Calculated properties

MoScW (Imma) / r²SCAN / interband ε2 (3 eV): 15 / interband ε2 (5 eV): 12
Pd2PtZn8 (C2/m) / r²SCAN / interband ε2 (3 eV): 10 / interband ε2 (5 eV): 6.9
Ga2MgPt (Cmcm) / r²SCAN / interband ε2 (3 eV): 14 / interband ε2 (5 eV): 6.5
Ga2Rh2Y (I4/mmm) / r²SCAN / interband ε2 (3 eV): 7.9 / interband ε2 (5 eV): 6.7